DFT results

We ran scalar-relativistic r2SCAN on a neutral Fe atom interacting with a neutral Y atom in vacuum (lab energies for Y on stationary Fe, classical scattering off the repulsive wall of the lowest electronic state found) (remark: not checked against measurements) and found that its Sn(E = 259 eV) is 437 eV Å², its Sn(E = 778 eV) is 858 eV Å², its Sn(E = 2592 eV) is 1640 eV Å² and its Sn(E = 7776 eV) is 2530 eV Å².

We ran scalar-relativistic r2SCAN on an isolated pair of neutral Na and Ta atoms (lowest electronic state found, classical scattering by the repulsive part of the potential, Ta striking Na at rest, by laboratory energy) (remark: not checked against measurements) and found that its Sn(E = 887 eV) is 639 eV Å², its Sn(E = 2661 eV) is 1110 eV Å², its Sn(E = 8871 eV) is 1910 eV Å² and its Sn(E = 26612 eV) is 2880 eV Å².

When a neutral Kr atom interacting with a neutral In atom in vacuum (lab energies for In on stationary Kr, classical scattering off the repulsive wall of the lowest electronic state found) is calculated with scalar-relativistic r2SCAN (remark: not checked against measurements), the Sn(E = 237 eV) is 589 eV Å², the Sn(E = 711 eV) is 1090 eV Å², the Sn(E = 2370 eV) is 2040 eV Å² and the Sn(E = 7111 eV) is 3190 eV Å².

When a neutral Sc atom interacting with a neutral Ir atom in vacuum (lab energies for Sc on stationary Ir, classical scattering off the repulsive wall of the lowest electronic state found) is calculated with scalar-relativistic r2SCAN (remark: not checked against measurements), the Sn(E = 123 eV) is 151 eV Å², the Sn(E = 370 eV) is 300 eV Å², the Sn(E = 1234 eV) is 574 eV Å² and the Sn(E = 3702 eV) is 920 eV Å².

We ran scalar-relativistic r2SCAN on an isolated pair of neutral He and Hf atoms (lowest electronic state found, classical scattering by the repulsive part of the potential, He striking Hf at rest, by laboratory energy) (remark: not checked against measurements) and found that its Sn(E = 102 eV) is 7.55 eV Å², its Sn(E = 307 eV) is 11.7 eV Å², its Sn(E = 1022 eV) is 16.7 eV Å² and its Sn(E = 3067 eV) is 20.3 eV Å².

When an isolated pair of neutral Cr and Nb atoms (lowest electronic state found, classical scattering by the repulsive part of the potential, Nb striking Cr at rest, by laboratory energy) is calculated with scalar-relativistic r2SCAN (remark: not checked against measurements), the Sn(E = 279 eV) is 452 eV Å², the Sn(E = 836 eV) is 895 eV Å², the Sn(E = 2787 eV) is 1710 eV Å² and the Sn(E = 8360 eV) is 2630 eV Å².

When an isolated pair of neutral B and Br atoms (lowest electronic state found, classical scattering by the repulsive part of the potential, B striking Br at rest, by laboratory energy) is calculated with scalar-relativistic r2SCAN (remark: not checked against measurements), the Sn(E = 114 eV) is 56.3 eV Å², the Sn(E = 341 eV) is 89.4 eV Å², the Sn(E = 1135 eV) is 131 eV Å² and the Sn(E = 3406 eV) is 158 eV Å².

When an isolated pair of neutral Li and Ga atoms (lowest electronic state found, classical scattering by the repulsive part of the potential, Ga striking Li at rest, by laboratory energy) is calculated with scalar-relativistic r2SCAN (remark: not checked against measurements), the Sn(E = 1105 eV) is 295 eV Å², the Sn(E = 3314 eV) is 448 eV Å², the Sn(E = 11047 eV) is 590 eV Å² and the Sn(E = 33140 eV) is 678 eV Å².

When a neutral N atom interacting with a neutral Ni atom in vacuum (lab energies for N on stationary Ni, classical scattering off the repulsive wall of the lowest electronic state found) is calculated with scalar-relativistic r2SCAN (remark: not checked against measurements), the Sn(E = 124 eV) is 72.6 eV Å², the Sn(E = 372 eV) is 128 eV Å², the Sn(E = 1239 eV) is 215 eV Å² and the Sn(E = 3716 eV) is 274 eV Å².

When a neutral Na atom interacting with a neutral Sb atom in vacuum (lab energies for Na on stationary Sb, classical scattering off the repulsive wall of the lowest electronic state found) is calculated with scalar-relativistic r2SCAN (remark: not checked against measurements), the Sn(E = 119 eV) is 115 eV Å², the Sn(E = 357 eV) is 209 eV Å², the Sn(E = 1189 eV) is 342 eV Å² and the Sn(E = 3566 eV) is 484 eV Å².

We ran scalar-relativistic r2SCAN on a neutral Ne atom interacting with a neutral Pt atom in vacuum (lab energies for Ne on stationary Pt, classical scattering off the repulsive wall of the lowest electronic state found) (remark: not checked against measurements) and found that its Sn(E = 110 eV) is 63.9 eV Å², its Sn(E = 331 eV) is 118 eV Å², its Sn(E = 1103 eV) is 204 eV Å² and its Sn(E = 3310 eV) is 304 eV Å².

When a neutral Cr atom interacting with a neutral Ba atom in vacuum (lab energies for Ba on stationary Cr, classical scattering off the repulsive wall of the lowest electronic state found) is calculated with scalar-relativistic r2SCAN (remark: not checked against measurements), the Sn(E = 364 eV) is 644 eV Å², the Sn(E = 1092 eV) is 1210 eV Å², the Sn(E = 3641 eV) is 2160 eV Å² and the Sn(E = 10923 eV) is 3410 eV Å².